DFT (r2SCAN) run on a-InGaZnO4 (low density, 5.53 g/cc), O atom (bonded to 2 Ga and 1 Zn at 1.89 to 1.97 Å), non-defective cell, melt-quench realization 7 (remark: such values missed their lab check; a learned potential made the glass) finished: ¹⁷O quadrupole coupling C_Q (eQV_zz/h) = 5.07 MHz, ηQ = 0.60
HSE06 on r2SCAN geometries run on In-Ga-Zn oxide (amorphous, 1:1:2 metal atomic ratio), O atom (bonded to 2 In, 1 Ga and 1 Zn; 2.45 Å from the defect) at an O vacancy holding one H (charge +1; as H on metal; the missing O was bonded to 1 In, 1 Ga and 2 Zn; nearest metals Zn at 1.6 Å, In at 2.0 Å, Ga at 2.5 Å, Zn at 3.1 Å and Zn at 3.3 Å) (remark: such values missed their lab check; a learned potential made the glass; includes a lasting rearrangement of the glass) finished: ¹⁷O quadrupole coupling C_Q (eQV_zz/h) = -3.04 MHz
LAK on r2SCAN geometries run on In-Ga-Zn oxide (amorphous, 1:3:2 metal atomic ratio), O atom (bonded to 1 Ga and 3 Zn; 3.34 Å from the defect) at an O vacancy (charge 0; the missing O was bonded to 1 In, 1 Ga and 1 Zn; nearest metals Zn at 1.5 Å, Ga at 1.6 Å, In at 2.5 Å, Ga at 3.1 Å and Ga at 3.1 Å) (remark: such values missed their lab check; a learned potential made the glass) finished: ¹⁷O quadrupole coupling C_Q (eQV_zz/h) = -2.69 MHz
LAK on r2SCAN geometries run on a-Ga-Zn-O (cation ratio Ga:Zn = 5:1), O atom (bonded to 1 Ga and 2 Zn at 1.88 to 1.93 Å), non-defective cell, melt-quench realization 1 (remark: such values missed their lab check; a learned potential made the glass) finished: ¹⁷O quadrupole coupling C_Q (eQV_zz/h) = 5.02 MHz